reaction RuOF4(g) + 3 H2(g) → Ru(s) + H2O(g) + 4 HF(g) | r²SCAN+rVV10//rev-vdW-DF2 (remark: this method missed its lab check, putting depositions too far uphill) | electronic reaction energy ΔEr: -4.87 eV | Gibbs free energy change at 200 °C for gaseous reactants and products each at 1 bar: -5.29 eV | Gibbs free energy change at 300 °C for gaseous reactants and products each at 1 bar: -5.47 eV | Gibbs free energy change at 400 °C for gaseous reactants and products each at 1 bar: -5.64 eV
amorphous InGaZnO4 (a-InGaZnO4), O atom (bonded to 2 In, 1 Ga and 1 Zn; 3.75 Å from the defect) at an O vacancy (charge +2; the missing O was bonded to 1 Ga and 3 Zn; nearest metals Zn at 2.1 Å, Zn at 2.6 Å, Zn at 2.7 Å, Ga at 2.9 Å and In at 3.5 Å) | LAK on r²SCAN geometries (remark: such values missed their lab check; a learned potential made the glass) | ¹⁷O NMR quadrupolar coupling parameter C_Q: 2.88 MHz
Co_Si at the (112)[1-10] symmetric tilt grain boundary in C11b MoSi2, solute coverage of one atom per 0.82 nm² | DFT (PBEsol) (remark: not checked against measurements) | effect of solute on work of separation, per solute atom, Rice-Wang (positive = cohesion-enhancing, negative = embrittling), ground-state solute site on either fracture surface: 0.48 eV
gaseous BiF3, name: bismuth trifluoride | ωB97X-D3(BJ) | center-to-ligand Bi-F separation: 1.987 Å | F–Bi–F interatomic angle: 95 degrees
O interstitial in amorphous Ga2O3, at a site where it relaxes in charge state 0 to a peroxide ion, with O–Ga bonds of 1.92 and 2.08 Å on one O and 1.89 and 2.10 Å on the other | r2SCAN meta-GGA (remark: a learned potential made the glass; not checked against measurements, and a related check on crystals missed; the RPA puts such levels lower in energy; one site in one model; includes a lasting rearrangement of the glass) | transition level (0/−2) below Ec: 1.46 eV
hydrogenated amorphous silicon carbide (SiC:H) with 42% H (modelled as Si40C44H60), one CO2 molecule, at one cell's bottleneck, centred 1.48 Å from the nearest atom of the undisturbed glass, closest contact C to H 2.00 Å, at the transition state | r²SCAN+rVV10 (remark: the glass is a bond-switching model; for the intact gas, which may also react with the glass) | atoms-in-molecules (AIM) net molecular charge: -0.08 e | longest molecular bond length: 1.169 Å | maximum atomic displacement of the glass: 0.99 Å | glass deformation energy E_def: 0.44 eV
Mo (Im-3m, cubic), zinc replacing molybdenum at the pure screw (1/2)⟨111⟩ dislocation, 1/2⟨111⟩ dislocation, line along ⟨111⟩, one defect every 8.1 Å along the dislocation | DFT (PBEsol) | nearest-neighbor distance of Zn in the bulk: 2.74 Å | Löwdin charge of Zn in the bulk: 1.06 e
Rh (Fm-3m), free-standing 1.76 nm thick (111) film, 8 atomic layers, with 8 F atoms/nm² adsorbed in an ordered layer on the top face, 300 K, current along [10-1] | RPBE on rescaled r²SCAN geometries (remark: not checked against measurements) | ballistic conductance per unit width at E − EF = -0.2 eV: 36.9 G₀/nm | ballistic conductance per unit width at E − EF = -0.1 eV: 36.0 G₀/nm | ballistic conductance per unit width at E − EF = +0.1 eV: 33.1 G₀/nm | ballistic conductance per unit width at E − EF = +0.2 eV: 32.9 G₀/nm
a-SiO2 (4.1 OH/nm²), band of the Si-O stretch of OH bonded to Si (mixed with the motion of the slab's own bonds; 3 modes per cell), 1.5 nm² surface cell | HSE06-D3(BJ) (remark: such values missed their lab check in r2SCAN+rVV10; one small patch, and a learned potential made the glass) | harmonic vibrational frequency (intensity-weighted average): 937 cm-1
gaseous Mo(PhEt)(CO)3, PhEt: ethylbenzene | PBE0-D3(BJ) | r_min(Mo–C), centre to ligand: 1.969 Å | longest center-to-ligand Mo-C distance: 2.358 Å | IAO charge on the central Mo: 0.34 e | QTAIM atomic charge q(Mo) at the central atom: 1.20 e
amorphous Al2O3 surface with an OH density of 7.2 nm⁻², reaction [C6H4N3]* + MoO2Cl2 → Cl* + [C6H4N3]MoO2Cl at a full inhibitor layer of benzotriazole (bound by benzotriazole + OH* → C6H4N3* + H2O; 3.6 per nm²), surface cell area 1.11 nm² | rev-vdW-DF2//r²SCAN+rVV10 (remark: not checked against measurements; one patch of a glass that a learned potential made; the slab has a lower form) | reaction energy from the separated reactants to the adsorbed products: 0.04 eV | reaction energy including product desorption, relative to the separated reactants: 0.82 eV
hexagonal La2O3 (P-3m1, trigonal), interstitial Ru (Ru_{i}), in the lowest-energy configuration along its migration path | HSE06 hybrid DFT (remark: the supercell may bias an open shell's anisotropy; not checked against measurements) | lowest principal elastic dipole moment at charge +1 and EF = Ev (positive sign: defect expands the lattice): -0.6 eV | middle of the three eigenvalues of the elastic dipole P, charge state q = +1, Fermi level pinned at the VBM, P > 0 for expansion: 5.6 eV | most positive principal value of the elastic dipole tensor for charge state +1, Fermi level pinned at the VBM (positive for an expansive defect): 12.3 eV
gaseous SiH(vinyl)⁻, doublet, anion of: hydrido(vinyl)silicon | ωB97X-D3(BJ) | center-to-ligand Si-H separation: 1.548 Å | center-to-ligand Si-C separation: 1.886 Å | ∠C–Si–H: 95 degrees
bare RuAl(110), Ru atom (bonded to 6 C, and to Al of the surface) of intact adsorbed (benzene)(1,3-cyclohexadiene)ruthenium, coverage 1.00 per nm² | r²SCAN on r²SCAN+rVV10 geometries (remark: partly dissociated, with a bond stretched by over 18%; at best metastable, as a reacted form is lower) | net Bader charge of the ruthenium atom in the ground state: 0.06 e | atoms-in-molecules (AIM) charge on Ru with the core vacancy present and its charge counted: -0.18 e | screening electrons gained by the adsorbate with the core hole (Bader count, which overstates charge transfer): 0.93
a-In–Ga–Zn–O with cation ratio In:Ga:Zn = 1:1:2, Ga atom (bonded to 4 O; 2.46 Å from the defect) at an O vacancy holding two H (charge +2; as one H on metal and a hydroxyl; the missing O was bonded to 3 In and 1 Zn; nearest metals Zn at 1.9 Å, In at 2.0 Å, In at 2.3 Å, In at 2.9 Å and Zn at 3.7 Å) | HSE06 on r²SCAN geometries (remark: such values missed their lab check; a learned potential made the glass; the sign means little, as η is near 1) | C_Q(⁷¹Ga): -15.9 MHz
gas-phase dissociation norbornadiene → C7H7 (SMILES C1=CC2C=C[C]1C2) + H, parent molecule: bicyclo[2.2.1]hepta-2,5-diene | r²SCAN-D4//ωB97X-D3(BJ) (remark: not checked against measurements) | bond dissociation energy at 0 K: 4.41 eV